Task: estimate the transition-state theory on rev-vdW-DF2//r2SCAN+rVV10 result for Mo(C6H6)2 adsorbed on a full inhibitor layer of aniline (bound by aniline → C6H6N* + ½ H2; 2.7 per nm²) on clean W(110) surface (cell footprint 1.48 nm², gas pressure set to 10 Pa) (remark: not checked against measurements; a structure isn't fully relaxed; with estimated vibrations).
Answer: log10 of the equilibrium site occupancy (fraction of sites) by the intact molecule at 250 °C, neglecting reactions -6.9

Task: estimate the transition-state theory on optB88-vdW//r2SCAN+rVV10 result for tricarbonyl(trimethylenemethane)ruthenium adsorbed on a full inhibitor layer of octylphosphonic acid (bound by OctPO3H2 + OH* → PC8H18O3* + H2O; 4.1 per nm²) on amorphous SiO₂ surface bearing 4.1 OH groups per nm² (cell footprint 1.45 nm², gas pressure set to 10 Pa) (remark: not checked against measurements; one patch of a glass that a learned potential made; the slab has a lower form; with estimated vibrations).
Answer: log10 of the equilibrium site occupancy (fraction of sites) by the intact molecule at 250 °C, neglecting reactions -7.0

Task: estimate the transition-state theory on r2SCAN+rVV10 result for RuO4 adsorbed on a full inhibitor layer of 1-octanethiol (bound by OctSH → C8H17S* + ½ H2; 6.1 per nm²) on bare Cu(111) (1.48 nm² cell, gas at 10 Pa) (remark: not checked against measurements; with estimated vibrations).
Answer: log10 of the equilibrium site occupancy (fraction of sites) by the intact molecule at 250 °C, neglecting reactions -5.2

Task: estimate the transition-state theory on optB88-vdW//r2SCAN+rVV10 result for HfCl4 adsorbed on a full inhibitor layer of butanethiol (bound by BuSH + NH2* → C4H9S* + NH3; 3.8 per nm²), less one molecule per cell, on monoclinic HfO₂(001) after amination to coverages of 3.8 nm⁻² bridging NH₂ and 3.8 nm⁻² bridging OH (cell footprint 1.06 nm², gas pressure set to 10 Pa) (remark: not checked against measurements; the slab has a lower form; with estimated vibrations).
Answer: log10 of the equilibrium site occupancy (fraction of sites) by the intact molecule at 250 °C, neglecting reactions 0.0